Calculated properties

Compound & System & Functional & Remark & Result \\
\hline
gaseous BiF2 & name: bismuth difluoride & CCSD(T)//ωB97X-D3(BJ) & not checked against measurements & IP_vert 8.70 eV; IP_ad 8.62 eV; VEA 1.54 eV \\
gaseous Fe(CO)4(PH3) & name: tetracarbonyl(phosphine)iron & B2GP-PLYP-D3(BJ)//ωB97X-D3(BJ) & not checked against measurements; the double hybrid and the other functionals disagree & IP_vert 9.31 eV; IP_ad 8.80 eV \\
gaseous TiCl4(AsH3) & name: (arsine)tetrachlorotitanium & r2SCAN-D4//ωB97X-D3(BJ) & not checked against measurements & IP_vert 9.65 eV; IP_ad 9.14 eV; VEA 1.94 eV; EA_adiab 2.45 eV; VDE of the anion 2.71 eV \\
gaseous InH3(NHMe2) & name: (dimethylamine)trihydridoindium & CCSD(T)//ωB97X-D3(BJ) & not checked against measurements & IP_vert 9.52 eV; adiabatic IE to a weakly bound cationic complex of fragments 7.52 eV \\